At the r2SCAN + spin-orbit coupling level, calcium arsenate (Ca$_{3}$(AsO$_{4}$)$_{2}$) (R$\bar{3}$m, rhombohedral) shows a valence-band spin-splitting energy of 0.00 meV, a spin-splitting parameter α of the valence band of 0.00 eV Å, a spin-splitting energy ΔE (CB) of 0.00 meV and a spin-splitting parameter α of the conduction band of 0.00 eV Å.